| formula | symmetry | functional | result |
|---|---|---|---|
| LaAu$_4$Sn$_{12}$ | #204 | r2SCAN | 5d-projected local density of states at the Fermi level per eV per lanthanum atom 0.27; 4f-projected local density of states at the Fermi level per eV per lanthanum atom 0.20; 5d-projected local density of states at the Fermi level per eV per gold atom 0.026; 5s-projected local density of states at the Fermi level per eV per tin atom 0.029; 5p-projected local density of states at the Fermi level per eV per tin atom 0.33 |
| ScFeSi | #62 | r2SCAN | 3d-projected local density of states at the Fermi level per eV per scandium atom 0.40; 3d-projected local density of states at the Fermi level per eV per iron atom 0.52; 3p-projected local density of states at the Fermi level per eV per silicon atom 0.22 |
| LaPtAl$_4$Ge$_2$ | #166 | r2SCAN | 5d-projected local density of states at the Fermi level per eV per lanthanum atom 0.26; 4f-projected local density of states at the Fermi level per eV per lanthanum atom 0.049; 5d-projected local density of states at the Fermi level per eV per platinum atom 0.084; 3p-projected local density of states at the Fermi level per eV per aluminum atom 0.14; 4s-projected local density of states at the Fermi level per eV per germanium atom 0.006; 4p-projected local density of states at the Fermi level per eV per germanium atom 0.15 |
| Pd12Cu6Sb | R-3 | r2SCAN | 4d-projected local density of states at the Fermi level per eV per palladium atom 0.65; 3d-projected local density of states at the Fermi level per eV per copper atom 0.19; 5s-projected local density of states at the Fermi level per eV per antimony atom 0.13; 5p-projected local density of states at the Fermi level per eV per antimony atom 0.42 |
| YAu4Ga | P2/m | r2SCAN | 4d-projected local density of states at the Fermi level per eV per yttrium atom 0.56; 5d-projected local density of states at the Fermi level per eV per gold atom 0.067; 4s-projected local density of states at the Fermi level per eV per gallium atom 0.17; 4p-projected local density of states at the Fermi level per eV per gallium atom 0.29 |
| Ce$_2$Cr$_2$Si$_2$C | #12 | r2SCAN | 5d-projected local density of states at the Fermi level per eV per cerium atom 0.41; 4f-projected local density of states at the Fermi level per eV per cerium atom 1.56; 3d-projected local density of states at the Fermi level per eV per chromium atom 0.43; 3p-projected local density of states at the Fermi level per eV per silicon atom 0.15; 2p-projected local density of states at the Fermi level per eV per carbon atom 0.061 |
| PbCuHgO$_4$ | #74 | r²SCAN+U | 6s-projected local density of states at the Fermi level per eV per lead atom 0.00; 6p-projected local density of states at the Fermi level per eV per lead atom 0.00; 3d-projected local density of states at the Fermi level per eV per copper atom 0.016; 5d-projected local density of states at the Fermi level per eV per mercury atom 0.003; 2p-projected local density of states at the Fermi level per eV per oxygen atom 0.016 |
| Hf$_3$Rh$_2$Cu | #123 | r2SCAN | 5d-projected local density of states at the Fermi level per eV per hafnium atom 0.76; 4d-projected local density of states at the Fermi level per eV per rhodium atom 0.47; 3d-projected local density of states at the Fermi level per eV per copper atom 0.20 |
| Li$_2$PtSi$_3$ | #194 | r2SCAN | 5d-projected local density of states at the Fermi level per eV per platinum atom 0.012; 3p-projected local density of states at the Fermi level per eV per silicon atom 0.051 |
| Ba5Pd2Zn5 | C2/m | r2SCAN | 5d-projected local density of states at the Fermi level per eV per barium atom 0.97; 4d-projected local density of states at the Fermi level per eV per palladium atom 0.13; 3d-projected local density of states at the Fermi level per eV per zinc atom 0.005 |
| La2ScP3 | P-3m1 | r2SCAN | 5d-projected local density of states at the Fermi level per eV per lanthanum atom 0.064; 4f-projected local density of states at the Fermi level per eV per lanthanum atom 0.014; 3d-projected local density of states at the Fermi level per eV per scandium atom 0.049; 3p-projected local density of states at the Fermi level per eV per phosphorus atom 0.052 |
| Ca$_3$Pt$_7$Al$_2$ | #166 | r2SCAN | 3d-projected local density of states at the Fermi level per eV per calcium atom 0.22; 5d-projected local density of states at the Fermi level per eV per platinum atom 0.26; 3p-projected local density of states at the Fermi level per eV per aluminum atom 0.42 |
| V4Mn3Ni | Pmmm | r2SCAN | 3d-projected local density of states at the Fermi level per eV per vanadium atom 0.65; 3d-projected local density of states at the Fermi level per eV per manganese atom 0.43; 3d-projected local density of states at the Fermi level per eV per nickel atom 0.59 |
| Sr2Pd3Cu | P63/mmc | r2SCAN | 4d-projected local density of states at the Fermi level per eV per strontium atom 0.33; 4d-projected local density of states at the Fermi level per eV per palladium atom 0.17; 3d-projected local density of states at the Fermi level per eV per copper atom 0.11 |
| Fe$_3$Co | #11 | r2SCAN | 3d-projected local density of states at the Fermi level per eV per iron atom 0.39; 3d-projected local density of states at the Fermi level per eV per cobalt atom 0.23 |
| Y$_{12}$Co$_5$In | #71 | r2SCAN | 4d-projected local density of states at the Fermi level per eV per yttrium atom 0.61; 3d-projected local density of states at the Fermi level per eV per cobalt atom 0.47; 5s-projected local density of states at the Fermi level per eV per indium atom 0.021; 5p-projected local density of states at the Fermi level per eV per indium atom 0.44 |
| GdMgAg | P-62m | r2SCAN | 5d-projected local density of states at the Fermi level per eV per gadolinium atom 1.13; 4f-projected local density of states at the Fermi level per eV per gadolinium atom 0.046; 4d-projected local density of states at the Fermi level per eV per silver atom 0.042 |
| Zr$_4$IrZn$_3$ | #47 | r2SCAN | 4d-projected local density of states at the Fermi level per eV per zirconium atom 0.79; 5d-projected local density of states at the Fermi level per eV per iridium atom 0.58; 3d-projected local density of states at the Fermi level per eV per zinc atom 0.009 |
| Y6RhS4 | Cmcm | r2SCAN | 4d-projected local density of states at the Fermi level per eV per yttrium atom 0.59; 4d-projected local density of states at the Fermi level per eV per rhodium atom 0.32; 3p-projected local density of states at the Fermi level per eV per sulfur atom 0.065 |
| YPt$_2$Cu$_3$ | #191 | r2SCAN | 4d-projected local density of states at the Fermi level per eV per yttrium atom 0.35; 5d-projected local density of states at the Fermi level per eV per platinum atom 0.13; 3d-projected local density of states at the Fermi level per eV per copper atom 0.10 |
| La$_2$Ga$_3$Ge$_4$ | #64 | r2SCAN | 5d-projected local density of states at the Fermi level per eV per lanthanum atom 0.29; 4f-projected local density of states at the Fermi level per eV per lanthanum atom 0.074; 4s-projected local density of states at the Fermi level per eV per gallium atom 0.091; 4p-projected local density of states at the Fermi level per eV per gallium atom 0.10; 4s-projected local density of states at the Fermi level per eV per germanium atom 0.034; 4p-projected local density of states at the Fermi level per eV per germanium atom 0.18 |
| Eu$_2$V$_2$O$_7$ | #12 | r2SCAN | 5d-projected local density of states at the Fermi level per eV per europium atom 0.019; 4f-projected local density of states at the Fermi level per eV per europium atom 1.45; 3d-projected local density of states at the Fermi level per eV per vanadium atom 0.18; 2p-projected local density of states at the Fermi level per eV per oxygen atom 0.021 |
| Zn$_2$Ga$_4$Al | #166 | r2SCAN | 3d-projected local density of states at the Fermi level per eV per zinc atom 0.008; 4s-projected local density of states at the Fermi level per eV per gallium atom 0.11; 4p-projected local density of states at the Fermi level per eV per gallium atom 0.31; 3p-projected local density of states at the Fermi level per eV per aluminum atom 0.22 |
| Ti6C5 | C2/m | r2SCAN | 3d-projected local density of states at the Fermi level per eV per titanium atom 0.42; 2p-projected local density of states at the Fermi level per eV per carbon atom 0.069 |